Simulation summary

Calculations on gaseous AlCl2(Me-amd) (name: dichloro(N,N'-dimethylacetamidinato)aluminium) with ωB97M-V//ωB97X-D3(BJ) (remark: not checked against measurements; the ion is at best metastable) yield an anion vertical detachment energy of 1.14 eV.
With ωB97M-V//ωB97X-D3(BJ), we obtain for gaseous PdH2 (name: palladium dihydride) (remark: not checked against measurements; spin-contaminated) an anion vertical detachment energy of 2.64 eV.
Calculations on gaseous GeMe3Br (name: bromotrimethylgermane) with r²SCAN-D4//ωB97X-D3(BJ) (remark: not checked against measurements; the ion is at best metastable) yield a vertical photodetachment energy of the anion (loosely associated fragments) of 3.22 eV.
Calculations on gaseous Zr(MeCp) (name: (methylcyclopentadienyl)zirconium) with ωB97M-V//ωB97X-D3(BJ) (remark: not checked against measurements; spin-contaminated) yield an anion vertical detachment energy of 0.63 eV.
Calculations on gaseous VOCl2 (name: dichlorooxovanadium) with B2GP-PLYP-D3(BJ)//ωB97X-D3(BJ) (remark: not checked against measurements; spin-contaminated) yield an anion vertical detachment energy of 3.00 eV.
Calculations on gaseous Mo(PMe3) (name: (trimethylphosphine)molybdenum) with r²SCAN-D4//ωB97X-D3(BJ) (remark: not checked against measurements) yield an anion vertical detachment energy of 0.08 eV.
Calculations on gaseous IrCp(CO)(PMe3) (name: carbonyl(cyclopentadienyl)(trimethylphosphine)iridium) with B2GP-PLYP-D3(BJ)//ωB97X-D3(BJ) (remark: not checked against measurements; the ion is at best metastable) yield an anion vertical detachment energy of 0.78 eV.
Calculations on gaseous CoHF2 (name: difluorohydridocobalt) with ωB97M-V//ωB97X-D3(BJ) (remark: not checked against measurements; not a one-electron transition, so may not be a spectrum's first strong band) yield an anion vertical detachment energy of 3.90 eV.
Calculations on gaseous RuF5 (name: ruthenium pentafluoride) with B2GP-PLYP-D3(BJ)//ωB97X-D3(BJ) (remark: not checked against measurements; a ground state's spin is unsure; spin-contaminated) yield an anion vertical detachment energy of 5.67 eV.
Calculations on gaseous RuF2(NH2) (name: amidodifluororuthenium) with ωB97M-V//ωB97X-D3(BJ) (remark: not checked against measurements) yield an anion vertical detachment energy of 2.21 eV.
Calculations on gaseous H2S2 (name: disulfane) with PBE0-D3(BJ)//ωB97X-D3(BJ) (remark: not checked against measurements) yield an anion vertical detachment energy of 2.33 eV.
With ωB97M-V//ωB97X-D3(BJ), we obtain for gaseous RhO2 (name: rhodium dioxide) (remark: not checked against measurements; the double hybrid and the other functionals disagree) an anion vertical detachment energy of 2.80 eV.
With B2GP-PLYP-D3(BJ)//ωB97X-D3(BJ), we obtain for gaseous Re(NH2) (name: amidorhenium) (remark: not checked against measurements; includes a large, rough spin-orbit shift; a structure keeps a stray imaginary mode) an anion vertical detachment energy of 0.69 eV.
With PBE0-D3(BJ)//ωB97X-D3(BJ), we obtain for gaseous PdCpF (name: (cyclopentadienyl)fluoropalladium) (remark: not checked against measurements) an anion vertical detachment energy of 2.46 eV.
Calculations on gaseous MoCl3(PMe3) (name: trichloro(trimethylphosphine)molybdenum) with B2GP-PLYP-D3(BJ)//ωB97X-D3(BJ) (remark: not checked against measurements) yield an anion vertical detachment energy of 2.91 eV.
Calculations on gaseous CoBr (name: cobalt monobromide) with B2GP-PLYP-D3(BJ)//ωB97X-D3(BJ) (remark: not checked against measurements; a ground state's spin is unsure; spin-contaminated; an electronic state is unsure) yield an anion vertical detachment energy of 1.88 eV.